HSE06 hybrid DFT predicts that F at the S position (site 3 of 3) in enargite-type Cu₃SbS₄ (1 of 16 replaced) has a DOS within ~0.4 eV of E_F of 0.217 states/eV per atom.
PBEsol+DMFT gives ordered ZrTa₀.₅Nb₀.₅Ge [Immm, no. 71] a maximum long-time d-shell magnetic moment in the paramagnetic phase of 0.007 Bohr magnetons, a largest instantaneous d-shell moment m_inst of 1.692 Bohr magnetons and a quasiparticle mass renormalisation of 1.023.
DFT (PBEsol) predicts that a slab cut parallel to the (0001) plane of AcAt₃ (roughly 12 Å in thickness, outermost At sites occupied by Cl) has an electron affinity of 2.9 eV.
HISS predicts that ordered Cd₀.₂Hg₀.₄Zn₀.₄Se [I-4m2, no. 119] has a CBM effective mass of 0.09 m_0.
DFT (PBEsol) predicts that Fe10B4GaGe [I422] has a DOS within ~0.4 eV of E_F of 0.883 states/eV per atom, a spin polarization near the Fermi level of -42.38 %, a maximum spin magnetic moment on a single atom of 2.061 Bohr magnetons and a mixing energy relative to Fe₅B₂Ga and Fe₅B₂Ge in the I4/mcm structure of -0.409 meV atom⁻¹.
HSE03 gives Ta₃WS₇Se [Cm, no. 8] a DOS within ~0.4 eV of E_F of 0.446 states/eV per atom.
DFT (PBEsol) gives CaLa₂AgAu₅ [Amm2, no. 38] a DOS within ~0.4 eV of E_F of 0.628 states/eV per atom, a Voigt–Reuss–Hill shear modulus of 14.86 GPa, a Young's modulus E in the Hill approximation of 41.71 GPa, a largest normal-mode wavenumber at the simulation cell's Brillouin-zone center of 169.3 cm-1, a mixing energy relative to CaLa₂Ag₆ and CaLa₂Au₆ in the P6/mmm structure of -12.26 meV atom⁻¹ and a Poisson's ratio (Voigt–Reuss–Hill average) of 0.404.
r2SCAN meta-GGA predicts that HCoO₂(11-20) [R-3m, no. 166] (film 11.4 angstroms in thickness) has a vertical distance between the film's topmost and bottommost nuclei of 10.04 Å and a minimum atomic pair distance r_min of 1.176 Å.
TM gives Mg₄NiCu(1 0 1) [P4/mcc, no. 124] (film 4.0 angstroms in thickness) (remark: doubtful) a DOS within ~0.2 eV of E_F of 0.540 states/eV per atom.
mBEEF gives TiNbSi [Ima2, no. 46] a V/N of 16 A^3/atom.
HSE06 hybrid DFT predicts that In₂PN [Pmc2₁, no. 26] has a theoretical band-gap energy of 0.2 eV.
DFT (PBEsol) predicts that CoNi₂Cu₃Al₆ [Cmmm, no. 65] has a cell parameter a of 5.917 Å, a unit cell dimension b of 17.18 Å and a c-axis length of 2.876 Å.
DFT-LDA gives ReB2-type WB₂(10-10) [P6₃/mmc, no. 194] (film 10.1 angstroms in thickness) a work function of 4.7 eV.
r2SCAN meta-GGA predicts that VGa₃(1 0 0) [I4/mmm, no. 139] (film 3.7 angstroms in thickness) has a mean NN distance of 2.728 Å, a vertical distance between the film's topmost and bottommost nuclei of 2.236 Å and a minimum atomic pair distance r_min of 2.720 Å.
SevenNet-0 (machine-learned potential) predicts that a neutral Cl interstitial in MnCl₄ [C2/c, no. 15] (supercell of 30 atoms, under manganese-rich conditions) (remark: doubtful: it includes the strain energy of another functional's geometry) has an E_f of 1.9 eV.
HISS gives the (100) surface of EuHBr [P4/nmm] (4.1 Å film) a maximum spin magnetic moment on a single atom of 6.810 Bohr magnetons.
MS2 predicts that N at the C position in Nb₃SiC [Cmcm, no. 63] (1 of 6 replaced) has a DOS within ~0.4 eV of E_F of 0.436 states/eV per atom.
r2SCAN meta-GGA predicts that Cu4PdO8 [F-43m] has a magnetization M of 0.3 μB/atom.
DFT (PBEsol) predicts that ordered In₀.₁Ga₀.₃Al₀.₆As₀.₆Sb₀.₄ [C2, no. 5] has a CBM effective mass of 0.07 m_0.
DFT (PBEsol) predicts that ZrTiSi4 [P-1] has a DOS within ~0.4 eV of E_F of 0.279 states/eV per atom.
r2SCAN+rVV10 predicts that neutral antisite La on the Tl sublattice (site 1 of 2) in LaScTl₂Se₄ [P2/m, no. 10] (vs. pure elements, 32 atoms/cell) has an E_f of -1.3 eV.
MACE-MPA-0 (machine-learned potential) predicts that Y₂MnGa₃ [P6₃/mmc, no. 194] has an enthalpy of formation of -0.5 eV per atom.
HISS gives a slab cut parallel to the (010) plane of Bi₅Sb₇ (approximately 13 Å in thickness, {11-20}-oriented in the parent hexagonal frame, phosphorus in place of the outermost antimony) an electron affinity of 4.4 eV.
r2SCAN meta-GGA gives Pd2Sn3 [P63/mmc] a cell parameter a of 4.351 Å, a c-axis length of 13.13 Å, a theoretical density of 8.781 g/cm3, a mean NN distance of 2.732 Å and a minimum atomic pair distance r_min of 2.699 Å.